[LDA] parallel bilayer of WSi₂N₄ sliding from AbBcBbA BcCaCcB to AbBcBbA CaAbAaC stacking, +4% in-plane biaxial strain, sites labeled bottom to top, uppercase for anions and lowercase for cations (remark: not checked against measurements): shear DW energy (FK model) = 1.695 eV/nm, tensile domain-wall energy per unit length in the FK model = 2.717 eV/nm, domain wall (DW) width (tensile type, Frenkel-Kontorova estimate) = 10.31 nm